Simulation summary

Calculations on an antiparallel bilayer of InSe in AbbA AccA stacking (stacking listed bottom to top, anions in uppercase) with DFT-LDA (remark: not checked against measurements) yield an energy relative to AbbA BaaB stacking of 75.32 meV per unit cell and a perpendicular distance between facing atomic planes of neighbouring layers of 3.701 angstrom.